DFT results

r²SCAN+rVV10 run on orthorhombic scandium aluminate (110) covered by fcc gold(111) finished: shortest film–substrate distance = 2.31 Å, interfacial dipole energy = 0.997 eV
r²SCAN+rVV10 run on rhombohedral LaSb5O12(10-14) covered by orthorhombic yttrium orthoaluminate (100) finished: shortest film–substrate distance = 1.99 Å
r²SCAN+rVV10 run on tetragonal InGaAs2(100) [zincblende (110)] covered by fcc copper(110) finished: shortest film–substrate distance = 2.31 Å, interfacial dipole energy = 0.0331 eV
r²SCAN+rVV10 run on Cmcm TiSi2(010) on Fm-3m TbN(100) finished: shortest film–substrate distance = 2.03 Å, interfacial dipole energy = 0.785 eV